{"compound": "β-Si3N4(0001) with 6.0 NH2 and 6.0 NH per nm²", "system": "band of the N-C stretch of CH2 bonded to C and N (mixed with the C-C stretch of CH3 bonded to C; rock of CH3 bonded to C; the lower in wavenumber of 2 such; one mode per cell) at the reacting site before the step N-Hf(NH2)(NEtMe)2* + NH3 → N-Hf(NH2)2(NEtMe)* + HNEtMe (earlier: Hf(NEtMe)4 binds at N-H and loses NEtMe as HNEtMe, then NH3 replaces the grafted group's NEtMe with NH2, releasing HNEtMe), 1.5 nm² cell", "method": "r2SCAN+rVV10", "mean bond length ⟨r⟩ of the stretching bonds [angstrom]": 1.452, "longitudinal interatomic force constant (Cartesian IFC) of the bond [eV/Å²]": 18.8, "contribution of the assigned motion to the band [%]": 18}
{"compound": "alpha-cristobalite SiO₂ (101) surface carrying 4.9 × 10¹⁴ single silanols/cm²", "system": "band of the O-H stretch of OH bonded to Hf (the 2nd highest in wavenumber of 3 such; one mode per cell) at the reacting site before the step Hf-O-H* + InMe3 → Hf-O-InMe2* + CH4 (earlier: HfCl4 binds at O-H and loses Cl as HCl, then H2O replaces the grafted group's Cl with OH, releasing HCl (three times)), in-plane cell area of 1.6 nm²", "method": "DFT-PBEsol", "mean bond length ⟨r⟩ of the stretching bonds [angstrom]": 0.969}
{"compound": "hydroxylated (1̄11)-oriented monoclinic HfO₂ surface with 2.3 × 10¹⁴ terminal and 2.3 × 10¹⁴ bridging OH per cm²", "system": "band of the symmetric C-H stretch of CH3 bonded to Al (one mode per cell) at the reacting site after the step O-H* + AlMe3 → O-AlMe2* + CH4, in-plane cell area of 1.3 nm²", "method": "r2SCAN+rVV10", "remark": "the product may have lower forms", "mean bond length ⟨r⟩ of the stretching bonds [angstrom]": 1.097, "longitudinal interatomic force constant (Cartesian IFC) of the bond [eV/Å²]": 29.5}
{"compound": "bare Ru(0001)", "system": "band of the symmetric C-H stretch of CH3 bonded to Al and Ru (one mode per cell) at the reacting site after the step AlMe3 → AlMe2* + Me*, 1.0 nm² cell", "method": "r2SCAN+rVV10", "remark": "the product may have lower forms", "mean bond length ⟨r⟩ of the stretching bonds [angstrom]": 1.100, "longitudinal interatomic force constant (Cartesian IFC) of the bond [eV/Å²]": 28.3}